We ran DFT (PBEsol) on Ga3P2As (P3m1) (+0.8% biaxial strain in the (0001) plane) and found that its mean atomic volume is 21 Å3/atom.

When CdI2-type HfSe2 (+3% biaxial strain in the (0001) plane) is calculated with DFT-LDA, the mean atomic volume is 24 Å3/atom.